Within GFN1-xTB (tight binding), PdTi₄S₈ in No. 12 (remark: doubtful: it relaxed to a cell whose proportions differ from the given one's by over 8%) is found to have a DOS within ~0.4 eV of E_F of 1.884 states/eV per atom.

Within PBEsol, PdS in P-3m1 (under +2% of biaxial strain in the (0001) plane) is found to have a DOS within ~0.4 eV of E_F of 0.576 states/eV per atom.

HfSnS3Se in Imm2 was studied in PBEsol, where its E_form equals -0.92 eV/atom.

Within PBEsol, PtLi₂Na₂O₄ in No. 8 is found to have an E_form of -1.28 eV/atom.

Within LDA, neutral Vac(P) (site 2 of 2) in ordered GaP₀.₃₇₅As₀.₆₂₅ in No. 3 (relative to the pure elements, supercell of 32 atoms) (remark: doubtful: it includes the strain energy of another functional's geometry) is found to have a ΔE_f of 3.59 eV.

Within PET-OMat-S (machine-learned potential), Hf₂Se(101̄0) surface in No. 194 (film 11.8 angstroms in thickness) is found to have a γ_surf of 1.77 J m⁻².

Within PBEsol, perovskite ScNdO₃(100) surface (film 5.7 angstroms in thickness) is found to have a magnetization M of 0.60 μ_B/atom.

Neutral Vac(K) in TaKO₃ in No. 65 (relative to the pure elements, supercell of 30 atoms) was studied in HSE06 (remark: doubtful: it includes the strain energy of another functional's geometry), where its ΔE_f equals 4.75 eV.

Within r2SCAN, Pt₅MoV₄(110) surface in No. 123 (film 3.8 angstroms in thickness) is found to have an E_vac − E_F of 4.71 eV.

Within r2SCAN, the (110) surface of TaNb4CN4 in I4mm (6.6 Å film) is found to have an E_vac − E_F of 2.91 eV.

Neutral Ru(Sn) in Heusler SnRu₂Zr (relative to the pure elements, supercell of 32 atoms) was studied in vdW-DF3-opt2 (remark: doubtful: it includes the strain energy of another functional's geometry), where its ΔE_f equals 3.09 eV.

Within r2SCAN, neutral Vac(Rb) in ordered Rb₀.₅Li₀.₅Cl in No. 63 (48 atoms/cell) (remark: doubtful) is found to have a net magnetic moment of the simulation cell (spin only) of 0.991 μ_B.

Within r2SCAN, HfIrRh2 in P4/mmm is found to have a DOS within ~0.4 eV of E_F of 0.791 states/eV per atom.

Within r2SCAN+D3(BJ), V substituting for Pt (next to 5 S and 1 Se) in Pt4S3Se3Te2 in P1 (1 in 8) is found to have a DOS within ~0.4 eV of E_F of 0.283 states/eV per atom, a spin polarisation of the electronic states near the Fermi level of 20.28 %, a net magnetic moment of the simulation cell (spin only) of 2.103 μ_B and a highest spin magnetic moment among all atomic sites of 1.974 μ_B.

CoSmGe in No. 62 was studied in PBEsol, where its E_form equals -0.55 eV/atom.

gamma-Rh₂SrAs₂(101) surface (film 19.1 angstroms in thickness) was studied in PBEsol, where its γ_surf equals 0.98 J m⁻².

Within MS0, the (010) surface of Ti2HgBr4 in C2/m (5.2 Å film) is found to have a calculated E_gap of 0.62 eV.

Rh₃Ru₃Ta₂ in No. 6 was studied in SOGGA, where its V/N equals 14.2 Å3/atom.

Within HSE06, PdRhO₂ in No. 166 is found to have a DOS within ~0.4 eV of E_F of 0.101 states/eV per atom.

Ga₂IrZr(010) surface in No. 63 (film 9.7 angstroms in thickness) was studied in r2SCAN, where its γ_surf equals 1.69 J m⁻².

Within r2SCAN, Pd₃Au₄FeMn in No. 8 is found to have an average nearest-neighbor distance around Mn (CN = 12) of 2.826 angstrom and an average nearest-neighbor distance around Fe (CN = 12) of 2.802 angstrom.

Within WC, CdCN₂ in No. 166 (remark: doubtful: it includes the strain energy of another functional's geometry) is found to have an E_form of 0.07 eV/atom.

PdMo₂Hf₃(010) surface in No. 65 (film 20.6 angstroms in thickness) was studied in HSE06, where its DOS within ~0.2 eV of E_F equals 0.722 states/eV per atom.

Within PBEsol, GaNi₄Fe₃(100) surface in No. 139 (film 8.8 angstroms in thickness) is found to have a mean nearest-neighbour distance of 2.445 angstrom, a slab thickness between the outermost nuclei of 7.319 angstrom and a shortest interatomic contact of 2.395 angstrom.

Within r2SCAN, ordered Zr₀.₅Ti₀.₅Ag₄ in No. 12 is found to have a compression modulus of 110 GPa.

H substituting for O (site 3 of 6) in delta′-SrSiO3 in P21/c (1 in 24) was studied in RS-DDH, where its calculated HOMO-LUMO gap equals 4.203 eV, its net magnetic moment of the simulation cell (spin only) equals 1 μ_B and its highest spin magnetic moment among all atomic sites equals 0.204 μ_B.

SrBi2ZrO6 in R3 was studied in MS2 (remark: doubtful: it includes the strain energy of another functional's geometry), where its E_form equals -2.21 eV/atom.

CuYSi(112̄0) surface in No. 187 (film 12.2 angstroms in thickness) was studied in HSE06, where its DOS within ~0.2 eV of E_F equals 0.405 states/eV per atom.

Within LDA, RhNbBaO₆(112̄0) surface in No. 149 (film 10.5 angstroms in thickness) is found to have a magnetization M of 0.11 μ_B/atom.

Zr(W) (site 5 of 6) in MoW₁₂Ta₃ in No. 12 (sublattice concentration 1/36) was studied in PBEsol (remark: doubtful), where its ΔE_sub equals 0.66 eV.

The (100) surface of TiPtSi2 in Pmn21 (6.0 Å film) was studied in r2SCAN, where its DOS within ~0.2 eV of E_F equals 0.569 states/eV per atom.

Within PBEsol, neutral Vac(In) (next to 1 N) in In₅NP₄ in No. 82 (relative to the pure elements, supercell of 30 atoms) (remark: doubtful) is found to have a ΔE_f of 2.90 eV.